Computed values

Compound, Case, Method, Remark, out-of-plane IR intensity per cell [km/mol]
α-cristobalite SiO2(101) with 4.9 single silanols per nm², "band of the bend of OH bonded to Si (the higher in wavenumber of 2 such; one mode per cell) at the reacting site after the step O-HfCl3* + N2H4 → O-HfCl2(NHNH2)* + HCl (earlier: HfCl4 binds at O-H and loses Cl as HCl), 1.6 nm² cell", PBEsol, not checked against measurements; the product may have lower forms, 0.5
hydroxylated m-HfO2(-111) with 2.3 terminal and 2.3 bridging OH groups per nm², "band of the O-H stretch of hydrogen-bonded OH bonded to two Hf (the lower in wavenumber of 2 such; one mode per cell) at the reacting site after the step O-H* + WF6 → O-WF5* + HF, 1.3 nm² cell", PBEsol, not checked against measurements; the product may have lower forms, 30